Calculated properties

Crystal  Symmetry  System  Functional  Remark  Result
cubic VScF₆  Fm3̄m  -  vdW-DF-cx  -  computed band gap 0.00 eV
tetragonal Y₂NBi  P4/nmm  -1% biaxial strain in the (110) plane  HSE06 hybrid DFT  -  computed band gap 0.00 eV
trigonal Ga₂Ni₂MgLa  P3̄m1  at 6 GPa  PET-OMat-S (machine-learned potential)  -  volume 17.1 Å³ per atom
monoclinic TiSnO₃  P2₁/m  -  SCAN  doubtful: it includes the strain energy of another functional's geometry  formation energy -2.55 eV per atom